Q: What does LAK on r2SCAN geometries give for SnO2 (P42/mnm) with a substitutional bismuth concentration of 1.1×10²¹ cm⁻³ (4.17% of the tin positions) (periodic array of neutral dopants, at the undoped r2SCAN lattice, no spin-orbit coupling) (remark: not checked against measurements; its carriers are neither clearly free nor bound)?
A: The theoretical mean energy of the minority-spin Bi s level in the gap (above the valence band edge) is 2.15 eV, the theoretical bottom of the minority-spin Bi s level in the gap (above the valence band edge) is 2.03 eV, the theoretical top of the minority-spin Bi s level in the gap (above the valence band edge) is 2.24 eV, the filling of the minority-spin Bi s level in the gap is 0.0 % and the share on Bi of the minority-spin Bi s level in the gap is 31 %.